We ran DFT-PBEsol on a tetragonal Pd7ScGe2(1 0 0) slab (space group I4/mmm) (8.0-Å-thick slab) and found that its work function φ is 4.63 eV.
When a pyrite-type SiN2(1 1 0) slab (7.9-Å-thick slab) is calculated with DFT-r2SCAN, the surface energy σ is 4.75 J/m².
When the Ga_Zn defect in cubic Zn2Ti3O (space group P4_132) (1 of 8 replaced) is calculated with DFT-PBEsol, the substitution energy is -0.70 eV.
When a (100) film of Fe4Ni5 (about 11 Å thick ({110} on the underlying cubic axes), with Mn for the outermost Fe) is calculated with DFT-r2SCAN, the density of states within about 0.2 eV of the Fermi energy is 0.733 states/eV per atom, the spin polarization near the Fermi level is -67.69 % and the largest local magnetic moment (spin contribution) is 3.982 μB.